First-principles data

When the (11-20) surface of Zr2Mo2C3 (space group R3m) (6.3 Å film) is calculated with HSE06 hybrid DFT, the work function is 3.30 eV.

When the (010) surface of NbCuSn (space group Pnma) (7.8 Å film) is calculated with r2SCAN meta-GGA, the work function is 4.25 eV.